Simulation summary

r2SCAN run on hexagonal Nb2CrFe3 (P63/mmc) finished: d ln M/d ln V = 2.23, bulk modulus (K) = 172 GPa